formula & case & method & remark & ground-state QTAIM charge of Ni [e] & Q$_{Bader}$ of Ni (final state, incl. core-hole charge) [e] \\
\hline
bare Pnma-NiSi(010) (shortest cell edge along b) & surface Ni atom (bonded to 5 Si, and to In of the adsorbate; 0.1 Å below the adsorbate-free surface's top heavy atom) beside intact adsorbed InMe3, coverage 0.89 per nm² & r2SCAN on r2SCAN+rVV10 geometries & the thin slab distorts; the surface is metastable, as it has a lower form; partly dissociated, with a bond stretched by over 18%; at best metastable, as a reacted form is lower & -0.44 & -0.07 \\
NiAl(110) (clean surface) & surface Ni atom (bonded to 6 Al and 4 Ni, and to Mo of the adsorbate; 0.1 Å below the adsorbate-free surface's top heavy atom; one of 2 alike) beside reacted Mo(CO)6 (split into C5MoO5 (on Al and Ni) and CO (on Ni)), coverage 1.08 per nm² & r2SCAN on r2SCAN+rVV10 geometries & other products may be lower & -1.63 & -0.81 \\